Al1 Cu1 Li2 O4 (space group #10) by r2SCAN → density 4.22 g/cm³, energy above competing phases 14 meV/atom, cohesive energy 4.86 eV/atom